Computed values

Formula & Space group & Method & Result \\
\hline
corundum-type Ta$_2$Mg$_4$O$_9$ & #165 & DFT (r2SCAN) & elastic stiffness C11 297 GPa; elastic stiffness C12 121 GPa; elastic stiffness C13 85.7 GPa; elastic stiffness C33 291 GPa; elastic stiffness C44 76.8 GPa; elastic stiffness C14 14.3 GPa \\
AgMg2WO6 & P1 & DFT (r2SCAN) & elastic stiffness C45 1.0 GPa; elastic stiffness C46 9.5 GPa; elastic stiffness C56 -3.5 GPa \\
Pd$_8$SbAs$_2$ & #12 & DFT (r2SCAN) & elastic stiffness C11 174 GPa; elastic stiffness C12 125 GPa; elastic stiffness C13 114 GPa; elastic stiffness C22 195 GPa; elastic stiffness C23 143 GPa; elastic stiffness C33 220 GPa \\
Ni$_4$Ti$_2$HfSb$_4$ & #121 & DFT (r2SCAN) & elastic stiffness C11 220 GPa; elastic stiffness C12 79.6 GPa; elastic stiffness C13 78.6 GPa; elastic stiffness C33 204 GPa; elastic stiffness C44 67.5 GPa; elastic stiffness C66 75.0 GPa \\